- Sc₁₅Ru₈IrPt₇Si [Cm, #8], (010) facet: PBEsol surface energy γ 1.94 J/m2
- Mg₁₁Zn₄ScS₁₆ [I4/mmm, #139]: PBEsol volumetric mass density 3.29 g/cm³, energy above the convex hull of competing phases 77 meV per atom, electronic DOS g(E_F) 0.05 per eV per atom
- MoSi₂O₆ [C2/c, #15]: r2SCAN+U total magnetic moment per atom 0.22 μ_B/atom
- Na₃Sc₂V₃O₁₂ [Ia3̄d, #230]: r2SCAN+U G 43 GPa, Young's modulus 110 GPa
- ordered Ga₀.₅Al₀.₅N [I4̄2d, #122]: r2SCAN+rVV10 incompressibility 206 GPa
- Rb₃Y₁₈Sn₄Se₁₇ [P1, #1]: r2SCAN total magnetic moment per atom 0.00 μ_B/atom
- Bi₂Sc₃SbO₁₂ [P1̄, #2], (111̄) facet: r2SCAN+rVV10 (remark: about 0.7 eV less on a face of like energy) semilocal electron affinity χ = E_vac − E_C 6.33 eV, semilocal ionisation potential IP = E_vac − E_V 7.84 eV
- NiIr₂Zn₂GeSb [P4/nmm, #129], (001) facet, slab: large: r2SCAN H adsorption energy (r2SCAN) -0.38 eV, DFT-r2SCAN CO adsorption energy -0.03 eV, ΔE(H*) − ΔE(CO*) computed with r2SCAN -0.35 eV
- RbSi₂P₃ [C2/c, #15]: r2SCAN total magnetic moment per atom 0.00 μ_B/atom
- ZnBeS₂ [Pmc2₁, #26]: r2SCAN G 48 GPa, Young's modulus 122 GPa
- dicobalt phosphide [Pnma, #62], (210) facet: RPBE (remark: on (210), next to Co and P) dissociative adsorption barrier of gas-phase N₂ (RPBE) 2.29 eV, dissociation barrier of adsorbed N₂ (RPBE) 2.54 eV, RPBE transition-state energy for N₂ dissociation 2.29 eV, RPBE dissociative adsorption energy of N₂ (adjacent fragments) 0.70 eV
- TiNb₃Al₈ [P4/mmm, #123]: r2SCAN volume 16.0 Å³ per atom
- yttrium oxytungstate [C2/c, #15]: r2SCAN electron self-trapping energy 0.73 eV, energy of the self-trapped electron level below the conduction band edge 1.66 eV, energy gain from electron self-localization on a metal or metalloid atom 0.73 eV
- La₃Al₂B₃O₁₂ [Ia3̄d, #230]: r2SCAN volume 10.3 Å³ per atom
- Ga₁₁N₁₁HF [Pmn2₁, #31], (010) facet: r2SCAN+D3 semilocal ionisation potential IP = E_vac − E_V 8.00 eV, semilocal electron affinity χ = E_vac − E_C 5.49 eV
- Ti₂GaSi₃ [Pmma, #51], (001) facet, slab: large: r2SCAN H adsorption energy (r2SCAN) -0.09 eV, DFT-r2SCAN CO adsorption energy -1.37 eV, ΔE(H*) − ΔE(CO*) computed with r2SCAN 1.29 eV
- Lu2Co(SeO4)2(TeO3)2 [P-1]: r2SCAN+U calculated band gap 3.55 eV
- HgMo2O7 [Cmc21]: HSE06 calculated direct gap E_g^dir 2.57 eV, calculated fundamental gap including spin–orbit effects 2.23 eV
- Ni6SiO8 [Fm-3m]: r2SCAN+U total magnetic moment per atom 0.00 μ_B/atom
- Pr₂SeS₂ [Pnma, #62]: r2SCAN+rVV10 volume 25.1 Å³ per atom
- Ta3W12MoN24 [P63/mcm]: r2SCAN volume 11.2 Å³ per atom
- Hf6Nb2C7 [Fm-3m]: r2SCAN volumetric mass density 11.56 g/cm³, energy above the convex hull of competing phases 81 meV per atom, E_coh per atom 7.86 eV atom⁻¹, electronic DOS g(E_F) 0.34 per eV per atom
- Hf₁₂Os₉Ag₅ [Cmmm, #65]: r2SCAN formation energy from the elements -0.50 eV atom⁻¹
- CdGe(SO₄)₂ [C2/m, #12]: r2SCAN volume 13.4 Å³ per atom
- Co5Al3Ge2 [R-3m]: r2SCAN G 96 GPa, Young's modulus 247 GPa
- IrPt₄Cu₉Ga₂ [P4/mmm, #123]: r2SCAN+rVV10 total magnetic moment per atom 0.00 μ_B/atom
- Y₂ScSi₂ [Pnma, #62]: r2SCAN volumetric mass density 3.85 g/cm³, energy above the convex hull of competing phases 109 meV per atom, E_coh per atom 5.04 eV atom⁻¹, electronic DOS g(E_F) 0.40 per eV per atom
- 3R beta-indium sesquiselenide: HSE06 calculated band gap 0.59 eV; vs measured: band gap 1.31 eV (β)
- Y₃SbTe₆ [C2/m, #12]: r2SCAN+rVV10 incompressibility 35 GPa
- ZrTa₂O₇ [Cm, #8]: HSEsol volume 13.9 Å³ per atom
- Ta2O5 [I4/m]: r2SCAN volumetric mass density 6.52 g/cm³, energy above the convex hull of competing phases 35 meV per atom, E_coh per atom 7.36 eV atom⁻¹; vs measured: Ta2O5 (phase not stated): density 8.2 g/cm³ (given as specific gravity), cohesive energy 7.16 eV per atom (atomization enthalpy at 298 K, from measured heats, thermochemical cycle)
- TiSi2N4 [R-3m]: HSE06 calculated direct gap E_g^dir 2.94 eV